Computed values

- rock-salt PbSe in Fm-3m, neutral Se vacancy, 32-atom cell, Se-rich: DFT-PBE (remark: doubtful) defect formation energy 2.3 eV
- PbSnTe<sub>2</sub> in #65, neutral vacant Te site (next to 2 Pb and 4 Sn), biaxially strained by -1% in the (110) plane ({100} in cubic notation), cell of 32 atoms, elemental reference states: DFT-PBEsol defect formation energy 2.1 eV
- gamma-PtBi<sub>2</sub>, neutral vacant Bi site (site 2 of 3), platinum-rich, 27 atoms/cell: DFT (r2SCAN) defect formation energy 1.1 eV
- Zr<sub>3</sub>O in #182, neutral C interstitial, oxygen-rich, 24 atoms/cell: MACE-MPA-0 (machine-learned potential) defect formation energy -1.7 eV